{"formula": "ErFe5Sn", "sg": "Pnma", "xc": "PBE", "formation energy [eV per atom]": -0.11}
{"formula": "Fe2Co3Ag3", "sg": "P4mm", "case": "+2.4% uniaxial strain along [100]", "xc": "EAM (force field)", "average volume per atom [Å^3/atom]": 13.8}
{"formula": "Co3Fe5", "sg": "Im-3m", "case": "+3% biaxial strain in the (111) plane, other dimensions held", "xc": "CHGNet 0.3.0 (machine-learned potential)", "energy difference ΔE with respect to the unstrained lattice [meV/atom]": 20.44, "mean in-plane stress σ_∥ (positive = tensile) [GPa]": 9.318}
{"formula": "AsNb3P3Ta", "sg": "Cm", "case": "+1% biaxial strain in the (001) plane", "xc": "PBEsol", "lattice parameter along the a axis [Å]": 11.97, "unit-cell parameter b [Å]": 3.385, "cell length c [Å]": 6.636, "mass per unit volume [g/cm³]": 8.084, "mean nearest-neighbor separation [Å]": 2.531, "shortest Ta nearest-neighbour distance [Å]": 2.515}